DFT results

| Crystal | Case | Functional | Remark | ΔE(molecule → 2 OH) [eV] |
|---|---|---|---|---|
| one extra H2O molecule (intact or dissociated into two OH groups) in low-density a-InGaZnO₄ (5.53 g/cm³) | at a site beside a void where it rests at charge 0 as two hydroxyls, with O bonded to Zn at 1.96 Å, In at 2.22 Å, and O bonded to In at 2.23 Å, In at 2.23 Å, In at 2.57 Å | HSE06 (relaxed in HSE06) | a learned potential made the glass; not checked against measurements, and a related check on crystals missed; one site in one model; includes a lasting rearrangement of the glass | -0.41 |
| one added water molecule (whole or as two hydroxyls) in amorphous In-Zn oxide (In:Zn = 1:2) | at a site beside a void where it rests at charge 0 as two hydroxyls, with O bonded to Zn at 1.99 Å, In at 2.18 Å, In at 2.36 Å, and O bonded to In at 2.20 Å, In at 2.21 Å, Zn at 2.46 Å | r2SCAN meta-GGA | a learned potential made the glass; not checked against measurements, and a related check on crystals missed; one site in one model | -0.93 |
| extra H2O (molecular or dissociated to form two hydroxyls) in amorphous In₂O₃ | at a site beside a void where it rests at charge 0 as two hydroxyls, with O bonded to In at 2.14 Å, In at 2.21 Å, In at 2.64 Å, and O bonded to In at 2.25 Å, In at 2.29 Å, In at 2.30 Å | HISS | a learned potential made the glass; not checked against measurements, and a related check on crystals missed; one site in one model; includes a lasting rearrangement of the glass | -0.78 |
| one added water molecule (whole or as two hydroxyls) in amorphous Ga-Zn oxide (Ga:Zn = 1:5) | at a site beside a void where it rests at charge 0 as two hydroxyls, with O bonded to Zn at 1.94 Å, Zn at 2.01 Å, Zn at 2.36 Å, and O bonded to Zn at 2.12 Å, Zn at 2.13 Å, Zn at 2.14 Å | HSE06 (relaxed in HSE06) | a learned potential made the glass; not checked against measurements, and a related check on crystals missed; one site in one model | -0.76 |
| one added water molecule (whole or as two hydroxyls) in amorphous In-Ga oxide (In:Ga = 3:1) | at a site beside a void where it rests at charge 0 as two hydroxyls, with O bonded to In at 2.08 Å, In at 2.18 Å, and O bonded to Ga at 2.02 Å, In at 2.11 Å | DD-PBE0 | a learned potential made the glass; not checked against measurements, and a related check on crystals missed; one site in one model | -0.38 |